First-principles data

When a Ge–N defect pair (Ge_Ga–Nᵢ) in GaN (gallium mononitride) (net charge 0 e) is calculated with r2SCAN (remark: such values missed their lab check), the N 1s XPS binding energy shift from the pristine host (initial-state approximation, one atom 0.8 Å away from the defect center) is -0.41 eV, the N 1s XPS binding energy shift from the pristine host (initial-state approximation, one atom 1.4 Å away from the defect center) is -0.81 eV, the N 1s core-electron binding energy shift ΔCEBE referenced to defect-free bulk (initial-state model, mean of 2 atoms at a distance of 2.5 Å from the defect centre) is 0.56 eV, the N 1s XPS binding energy shift from the pristine host (initial-state approximation, one atom 2.8 Å away from the defect center) is 0.35 eV, the N 1s XPS binding energy shift from the pristine host (initial-state approximation, one atom 3.2 Å away from the defect center) is -0.13 eV and the N 1s XPS binding energy shift from the pristine host (initial-state approximation, one atom 3.3 Å away from the defect center) is -0.12 eV. When Bi at the Si position in beta-trisilicon tetranitride (net charge -1 e) is calculated with r2SCAN (remark: such values missed their lab check), the N 1s XPS binding energy shift from the pristine host (initial-state approximation, one atom 5.3 Å away from the defect center) is -0.83 eV.